First-principles data

* (O2)_i in amorphous In–Ga–Zn–O (In:Ga:Zn = 2:1:1), at a site beside a void where it rests at charge 0 as a triplet O2 molecule, with O bonded to In at 2.54 Å, In at 2.57 Å, and O bonded to no metal: HISS (remark: a learned potential made the glass; not checked against measurements, and a related check on crystals missed; one site in one model) transition level below conduction band (0/-1) 1.33 eV
* nitrogen substituting for oxygen in amorphous indium gallium zinc oxide (In:Ga:Zn = 1:2:1), oxygen site, original nearest neighbors: Ga 1.85 Å, Zn 1.94 Å, In 2.27 Å: HSE06 (relaxed in HSE06) (remark: a learned potential made the glass; not checked against measurements, and a related check on crystals missed; the RPA puts such levels lower in energy; one site in one model) transition level below conduction band (+1/-1) 1.11 eV
* interstitial H in amorphous In-Ga-Zn oxide (In:Ga:Zn = 5:1:6), 162-atom sample no. 3: DD-PBE0 (remark: a learned potential made the glass; not checked against measurements) transition level below conduction band (+1/-1, between each charge's most stable site, counting only the hydride at -1) -0.76 eV, transition level below conduction band (+1/-1, between each charge's most stable site) -0.41 eV
* N on O's site in amorphous In-Ga-Zn oxide (In:Ga:Zn = 2:1:3), at an O site originally bonded to Zn at 1.98 Å, Zn at 2.02 Å, In at 2.07 Å, In at 2.23 Å: DD-PBE0 (remark: a learned potential made the glass; not checked against measurements, and a related check on crystals missed; one site in one model) transition level below conduction band (+1/-1) 1.30 eV, transition level above valence band (+1/-1) 1.76 eV